Simulation summary

| compound | space group | system | theory | remark | ΔE relative to the P3m1 ordered structure (8% unlike pairs) [meV per atom] |
|---|---|---|---|---|---|
| trigonal ordered NbS₀.₅Se₀.₅Te | P3m1 | P3m1 order with 31% unlike pairs | DFT-LDA | doubtful: it includes the strain energy of another functional's geometry | -7.315 |